Calculated properties

crystal, case, functional, remark, result
N_O substitution in the Ti₃AlC(001)/amorphous HfO₂/Ti₃AlC(001) sandwich, "8.8 Å from the electrode's outer plane at interface 1, in the amorphous HfO2, at a site bonded to 3 Hf, 7.2×10¹³ per cm²", HSE, one site in one model; includes a wider rearrangement of the stack; run without spin; not checked against measurements, "formation energy with EF at the electrode Fermi level, relative to N₂ and O₂ molecules 3.13 eV"
interstitial hydrogen in an m-HfO₂(010) stack contacted on both sides by TiN(001) electrodes, "7.8 Å from the electrode's outer plane at interface 1, in the monoclinic HfO2, 9.4×10¹³ per cm²", HSE, one site in one model; only one void was searched; not checked against measurements, "formation energy at the metal gate Fermi level, chemical potential from H₂ molecules 0.48 eV"
interstitial O in a stack of amorphous Al2O3 between Mo(110) electrodes, "2.1 Å from the electrode's outer plane at interface 1, 8.9×10¹³ per cm²", LAK, one site in one model; not checked against measurements, "formation energy at the metal gate Fermi level, chemical potential from O₂ molecules -4.39 eV"
O vacancy in W(110)/m-HfO₂(010)/W(110), "1.3 Å from the electrode's outer plane at interface 2, at a site bonded to 1 Hf + 3 W, 9.4×10¹³ per cm²", HSE, one site in one model; includes a wider rearrangement of the stack; not checked against measurements, "formation energy at the metal gate Fermi level, chemical potential from O₂ molecules 4.45 eV; energy cost of moving oxygen from this site to an interstitial site deep in the electrode (negative when favourable) 5.10 eV; ΔE for O transfer from this site to the nearest interface (negative = exothermic) 0.36 eV"
an O vacancy in a stack of amorphous HfO2 and amorphous SiO2 between TiN(001) electrodes with 1.7 more O per nm², "4.5 Å from the electrode's outer plane at interface 1 (with the amorphous HfO2), in the amorphous HfO2, at a site bonded to 3 Hf, 8.6×10¹³ per cm²", r²SCAN, one site in one model; only metastable here; not checked against measurements, "formation energy at the metal gate Fermi level, chemical potential from O₂ molecules 6.83 eV; energy cost of moving oxygen from this site to an interstitial site deep in the electrode (negative when favourable) 8.36 eV; energy change on transferring O from this site to a pre-existing N vacancy in the gate metal (negative if favorable) 2.25 eV; ΔE for O transfer from this site to the nearest interface (negative = exothermic) 2.14 eV"
Cl on O's site in a stack of monoclinic ZrO₂(010) between TiN(001) electrodes with 5.5 more O per nm², "2.1 Å from the electrode's outer plane at interface 1, at a site bonded to 1 Ti + 2 Zr, 9.2×10¹³ per cm²", HSE, one site in one model; not checked against measurements, "formation energy with EF at the electrode Fermi level, relative to Cl₂ and O₂ molecules 3.03 eV"
O_N in the TiN(001)/a-Al₂O₃/TiN(001) stack with 5.2 excess O per nm², "4.3 Å inside the electrode from interface 1, at a site bonded to 6 Ti, 8.6×10¹³ per cm²", r²SCAN, one site in one model; not checked against measurements, "formation energy with EF at the electrode Fermi level, relative to O₂ and N₂ molecules -1.61 eV"
Hf site occupied by Al in a stack of amorphous HfO₂ between two TaN(001) contacts with an extra 4.8 O per nm², "9.7 Å from the electrode's outer plane at interface 1, in the amorphous HfO2, at a site bonded to 7 O, 8.0×10¹³ per cm²", HSE, one site in one model; includes a wider rearrangement of the stack; a hybrid's energy for a metal is a doubtful reference; not checked against measurements, ΔHf at the electrode Fermi level vs. fcc Al and hcp Hf 0.39 eV
hydrogen substituted for oxygen in a stack of orthorhombic Hf₀.₅Zr₀.₅O₂ sandwiched between tungsten (001) electrodes, "1.9 Å from the electrode's outer plane at interface 1, at a site bonded to 2 Hf + 1 W, 7.5×10¹³ per cm²", r²SCAN, one site in one model; not checked against measurements, "formation energy with EF at the electrode Fermi level, relative to H₂ and O₂ molecules 4.47 eV"
N vacancy in a stack of orthorhombic Hf0.5Zr0.5O2 between TiN(111) electrodes with 5.6 more O per nm², "3.5 Å inside the electrode from interface 1, at a site bonded to 6 Ti, 6.3×10¹³ per cm²", GGA-PBEsol, one site in one model; not checked against measurements, "formation energy at the metal gate Fermi level, chemical potential from N₂ molecules 2.80 eV"
V_O in an amorphous-Al₂O₃ stack between TaN(001) electrodes, "8.8 Å from the electrode's outer plane at interface 2, in the amorphous Al2O3, at a site bonded to 3 Al, 8.0×10¹³ per cm²", HSE, one site in one model; includes another atom's leaving its site; includes a wider rearrangement of the stack; not checked against measurements, "formation energy at the metal gate Fermi level, chemical potential from O₂ molecules 6.06 eV; ΔE for O transfer from this site to the nearest interface (negative = exothermic) 0.74 eV"
substitutional niobium on the hafnium site in a monoclinic HfO₂(010) capacitor with two Mo(110) electrodes and 5.6 extra oxygen atoms per square nanometer, "3.2 Å from the electrode's outer plane at interface 1, in the monoclinic HfO2, at a site bonded to 7 O, 9.4×10¹³ per cm²", GGA-PBEsol, one site in one model; not checked against measurements, formation energy at the electrode's Fermi level (against bcc Nb and hcp Hf) 2.72 eV